Simulation summary

Crystal; Case; Theory; Remark; ΔETS (vs. separated reactants) [eV]; Activation barrier relative to the adsorbed state [eV]
SiOCH, modeled as methylated amorphous SiO2 with 2.8 Si-CH3 and 1.4 OH per nm²; "reaction [C3H8Si]H* + RuO4 → [C3H8Si]ORuO2(OH)* at a full inhibitor layer of (dimethylamino)trimethylsilane (bound by SiMe3(NMe2) + H* → SiC3H9* + C2H7N; 0.7 per nm²), 1.45 nm² cell"; r2SCAN+rVV10; "not checked against measurements; an unconfirmed saddle; one patch of a glass that a learned potential made; the slab may have a lower form"; 0.76; 1.36